Computed values

Calculations on the (010) face of AgScF4 [P2_1/c] (10.3 Å film) with MS-PBEl yield an electron affinity (EA) of 3.69 eV.
With HSE06+D3, we obtain for a sheet of ZrS2 [R-3m] (5 layers) an electron affinity (EA) of 5.21 eV.
Calculations on the (10-10) face of Al2Ga3SbN3As3 [P31m] (5.1 Å film) with r²SCAN yield an electron affinity (EA) of 4.08 eV.
With HSE, we obtain for the (010) surface of Ag2AuGaF6 [C2/m] (12.8 Å film) an electron affinity (EA) of 4.30 eV.
With r2SCAN+D3(BJ)-ATM, we obtain for the (100) face of InK3Br4 [I4/mmm] (13.1 Å film) an electron affinity (EA) of 1.51 eV.
Calculations on the (100) face of In2STe2 [Imm2] (4.4 Å film) with r2SCAN+D4 yield an electron affinity (EA) of 3.88 eV.
Calculations on the (111) surface of Rb2PdF6 [Fm-3m] (9.9 Å film) with r2SCAN+D3(BJ)-ATM yield an electron affinity (EA) of 4.52 eV.
Calculations on the (010) face of ZnNaKO2 [C2/c] (9.6 Å film) with r2SCAN+D4 yield an electron affinity (EA) of 0.87 eV.
With GGA-PBEsol, we obtain for the (100) face of Hg2BeTe3 [Cmc2_1] (19.6 Å film) an electron affinity (EA) of 4.04 eV.
Calculations on the (100) face of HgTl2GeTe4 [I-42m] (8.3 Å film) with HISS yield an electron affinity (EA) of 4.06 eV.
With HISS, we obtain for a (111) film of Rb2ZrBr6 (about 12 Å thick (on the ordered crystal's own axes), with Cs for the outermost Rb) an electron affinity (EA) of 2.89 eV.
Calculations on the (010) face of SnRbCl3 [Amm2] (7.6 Å film) with HISS (remark: doubtful: the cells may differ in a second way, such as a distortion that only some of them made, so their differences needn't come from the stated change) yield an electron affinity (EA) of 2.44 eV.
Calculations on the (11-20) face of Zn4CdS2Te3 [R3m] (8.3 Å film) with DFT-LDA yield an electron affinity (EA) of 4.13 eV.
Calculations on the (010) face of TaSr2RbO5 [Immm] (12.5 Å film) with HSE yield an electron affinity (EA) of 2.65 eV.
Calculations on the (001) face of BeP2 [C2/c] (7.5 Å film) with HISS yield an electron affinity (EA) of 3.40 eV.
Calculations on the (100) face of Ag2S3 [Fdd2] (9.0 Å film) with HISS yield an electron affinity (EA) of 4.48 eV.
Calculations on the (001) face of KBr3 [P-1] (21.0 Å film) with HSE yield an electron affinity (EA) of 4.19 eV.
Calculations on the (110) face of CaCsBr3 [Cmcm] (12.4 Å film) with r²SCAN yield an electron affinity (EA) of 1.73 eV.
With HSEsol, we obtain for the (010) face of SnCu2S3 [Imm2] (11.4 Å film) (remark: doubtful: this k-mesh is coarse for a metal) an electron affinity (EA) of 4.63 eV.
With GGA-PBEsol, we obtain for the (100) face of HgS [Pmmn] (4.2 Å film) an electron affinity (EA) of 4.26 eV.
With HSE, we obtain for the (11-20) face of GaYSe2 [R-3m] (8.1 Å film) an electron affinity (EA) of 2.82 eV.
With HSE, we obtain for the (110) face of SnTa2O6 [C2/m] (10.6 Å film) an electron affinity (EA) of 4.00 eV.
Calculations on the (001) surface of AuBiO2 [P21/m] (11.8 Å film) with HSE yield an electron affinity (EA) of 2.86 eV.
Calculations on the (11-20) face of Al3InAs3Sb [R3m] (10.4 Å film) with SCAN+rVV10 yield an electron affinity (EA) of 4.33 eV.